LAK on r²SCAN geometries run on amorphous InGaZnO4, O atom (bonded to 1 In, 1 Ga and 1 Zn; 3.94 Å from the defect) at interstitial H (charge -1; as a hydroxyl; nearest metals Zn at 2.6 Å, Zn at 2.7 Å, In at 2.7 Å, In at 2.9 Å and Zn at 3.4 Å) (remark: such values missed their lab check; a learned potential made the glass; it may ionize in a larger cell; metals trap two of the electrons, and in HSE06 such forms are almost never as stable as charge +1) finished: quadrupole coupling C_Q of ¹⁷O = 5.27 MHz